Computed values

Q: What does AM05 give for the Ga_Si defect (site 2 of 4) in Si [C2/m] (Ga doping level: 12.5%)?
A: The calculated gap between filled and empty levels is 0.000 eV.

Task: estimate the DFT (PBE) result for the As_In^{0} defect (site 3 of 3) in ordered In0.75Ga0.25As [P1] (32 atoms per supercell).
Answer: calculated gap between filled and empty levels 0.000 eV

Task: estimate the HSE06@PBE result for the Vac_N^{0} defect in nitratine (NNaO3) (40 atoms per supercell).
Answer: calculated gap between filled and empty levels 3.315 eV, net spin moment of the cell 1 μB and largest spin moment on one atom 0.264 μB

Task: estimate the revTPSS result for In4P2AsSb [P-42m].
Answer: calculated gap between filled and empty levels 0.000 eV

Q: What does DFT (PBE) give for the H_i^{0} defect in Se [P3121] (biaxially strained by -1% in the (0001) plane, cell of 27 atoms)?
A: The calculated gap between filled and empty levels is 0.000 eV.

Task: estimate the DFT (PBEsol) result for the P_C defect in a sheet of C (P doping level: 3.12%).
Answer: calculated gap between filled and empty levels 0.134 eV

Task: estimate the r2SCAN meta-GGA result for Ge11Si [P3m1].
Answer: calculated gap between filled and empty levels 0.000 eV

Q: What does PBE+D3 give for the Cu_In^{0} defect in α-CuInSe2 (32 atoms per supercell) (remark: doubtful: the moment doesn't fit the electron count, so bands are partly filled on this k-mesh)?
A: The calculated gap between filled and empty levels is 0.000 eV.

Q: What does DFT-LDA give for the H_i^{0} defect in Ge [R-3m] (biaxially strained by +2% in the (111) plane, cell of 32 atoms)?
A: The calculated gap between filled and empty levels is 0.000 eV.

Task: estimate the r2SCAN meta-GGA result for the S_Sb defect in AsIn3PSb [Cm] (S doping level: 25%).
Answer: calculated gap between filled and empty levels 0.000 eV

Q: What does HSE06@PBE give for a neutral Cl vacancy in CsICl2 [R-3m] (32-atom cell)?
A: The calculated gap between filled and empty levels is 1.895 eV, the net spin moment of the cell is 1 μB and the largest spin moment on one atom is 0.301 μB.

Q: What does GFN1-xTB (tight binding) give for In substituting for Ge (site 9 of 9) in Ge3Si [Cm] (1 in 27)?
A: The calculated gap between filled and empty levels is 0.000 eV.